Simulation summary

Formula  Method  Remark  Ti–V pair migration energy (Cu sites) [eV]
Ti lattice diffusion in face-centred cubic Cu  RPBE  the same calculation in r2SCAN missed its lab check  0.63